DFT results

amorphous HfO2 with 6.7 OH per nm², reaction O-H* + Hf(NMe2)4 → O-Hf(NMe2)3* + HNMe2 (Hf(NMe2)4 = tetrakis(dimethylamido)hafnium) at a full inhibitor layer of isopropanol (bound by iPrOH + OH* → C3H7O* + H2O; 5.0 per nm²), less one molecule per cell,, 1.19 nm² cell, gas at 10 Pa by transition-state theory on rev-vdW-DF2//r²SCAN+rVV10 (remark: not checked against measurements; one patch of a glass that a learned potential made; with estimated vibrations) → log₁₀ of the net reaction rate per surface site (s⁻¹) at 150 °C, side reactions ignored -29.9, log₁₀ of the net reaction rate per surface site (s⁻¹) at 250 °C, side reactions ignored -25.2, log₁₀ of the net reaction rate per surface site (s⁻¹) at 350 °C, side reactions ignored -22.0